Calculated properties

crystal & symmetry & system & functional & remark & result \\
\hline
kotulskite (PdTe) & P63/mmc & - & hybrid DFT (HSE06) & - & electronic DOS in a window of about ±0.2 eV centered on the Fermi energy 0.396 states/eV per atom; ⟨v$_{F}$⟩ 7.301 10⁵ m/s \\
GdPt$_{2}$Ge$_{2}$ & P4/nmm, no. 129 & (100) surface, 4.3 Å film & DFT (r2SCAN) & doubtful & electronic DOS in a window of about ±0.2 eV centered on the Fermi energy 0.385 states/eV per atom \\
TiIrPt & P63/mmc & (10-10) surface, 11.3 Å film & r2SCAN+D3(BJ)-ATM+SOC & - & electronic DOS in a window of about ±0.2 eV centered on the Fermi energy 0.574 states/eV per atom \\
Co$_{2}$Si$_{3}$ & P$\bar{3}$m1, no. 164 & (0001) surface, 18.5 Å film & DFT (r2SCAN) & - & electronic DOS in a window of about ±0.2 eV centered on the Fermi energy 0.278 states/eV per atom; electron spin polarization in an energy window around E$_{F}$ 32.30 %; maximum spin magnetic moment on a single atom 0.512 Bohr magnetons \\
ScNiGa$_{2}$ & Cmcm, no. 63 & (010) surface, 18.9 Å film & DFT (r2SCAN) & - & electronic DOS in a window of about ±0.2 eV centered on the Fermi energy 0.461 states/eV per atom \\
Ta$_{2}$Nb$_{9}$ & C2/m, no. 12 & (001) surface, 6.2 Å film & DFT-PBEsol & - & electronic DOS in a window of about ±0.2 eV centered on the Fermi energy 1.004 states/eV per atom \\
FeRh$_{5}$Ga$_{4}$ & P4/mmm, no. 123 & (110) surface, 6.3 Å film & BEEF-vdW & - & electronic DOS in a window of about ±0.2 eV centered on the Fermi energy 0.567 states/eV per atom; electron spin polarization in an energy window around E$_{F}$ -20.56 %; maximum spin magnetic moment on a single atom 3.220 Bohr magnetons \\
PdHg & P2$_{1}$3, no. 198 & (001) surface, 13.0 Å film & DFT (r2SCAN) & - & electronic DOS in a window of about ±0.2 eV centered on the Fermi energy 0.278 states/eV per atom \\